Computed values

| Formula | Space group | Case | Theory | Result | measured |
|---|---|---|---|---|---|
| monoclinic ZrSnTe<sub>4</sub> | P2/m | (001) facet | r2SCAN | surface energy 0.04 J m⁻² | - |
| tetragonal ZrMoO<sub>4</sub> | I4<sub>1</sub>/amd | - | r2SCAN+U | modulus of rigidity 141 GPa; elastic modulus 360 GPa | - |
| Sr2CuF6 | Cmce | - | r2SCAN+U+rVV10 | calculated minimum direct band gap 4.19 eV | - |
| Tc3P | I-42m | - | r2SCAN+DMFT at 600 K with a fixed double counting, paramagnetic | calculated paramagnetic-phase band gap from dynamical mean-field theory 0.0 eV; m*/m<sub>DFT</sub> from DMFT 1.15; γ per formula unit (DMFT) 6.6 mJ/(mol K²); largest equal-time local moment along one axis in DMFT 1.73 μB; largest long-lived local moment along one axis in paramagnetic DMFT 0.11 μB | - |
| hexagonal Sc<sub>2</sub>NS | P6<sub>3</sub>/mmc | - | the RPA on formation and cohesion (on r2SCAN's orbitals) | cohesive energy E<sub>coh</sub> from ACFDT-RPA 5.88 eV/atom; random-phase-approximation (RPA) formation energy -2.04 eV/atom | - |
| cubic WMo<sub>3</sub> | Fm-3m | - | r2SCAN | bulk modulus 285 GPa | - |
| orthorhombic Ac<sub>3</sub>SiTe<sub>2</sub> | Fddd | - | r2SCAN+rVV10 | modulus of rigidity 30 GPa; elastic modulus 76 GPa | - |
| cubic Cu<sub>3</sub>Ru<sub>4</sub>O<sub>12</sub> | Im-3 | (321) facet | r2SCAN | surface energy 1.53 J m⁻² | - |
| monoclinic In<sub>2</sub>TeS<sub>2</sub> | Cc | - | r2SCAN+rVV10 | density ρ 4.81 g/cm³; energy relative to competing phases 60 meV per atom; cohesive energy of the solid 3.38 eV/atom | - |
| trigonal Sr<sub>3</sub>ZnAs<sub>2</sub>O<sub>9</sub> | P-3m1 | - | r2SCAN | density ρ 6.01 g/cm³; energy relative to competing phases 193 meV per atom; cohesive energy of the solid 4.75 eV/atom | - |
| monoclinic Cu<sub>2</sub>CoSiO<sub>5</sub> | C2/m | - | r2SCAN+U | E<sub>form</sub> -1.67 eV/atom | - |
| hexagonal Zn<sub>2</sub>InGaO<sub>5</sub> | P6<sub>3</sub>/mmc | - | r2SCAN | E<sub>form</sub> -1.83 eV/atom | - |
| trigonal LiSrRhF<sub>6</sub> | P312 | - | r2SCAN | net magnetic moment μ 0.00 μ_B/atom | - |
| cubic RbCaF<sub>3</sub> | Pm-3m | - | r2SCAN+rVV10 | bulk modulus 58 GPa | bulk modulus = 50.33 GPa (perovskite, 298 K, adiabatic, ultrasonic pulse) |
| Rb2CN2 | C2/m | - | HSE06 | calculated energy band gap 4.17 eV | - |
| Mn3Co2 | R-3m | - | r2SCAN | calculated energy band gap 0.00 eV | - |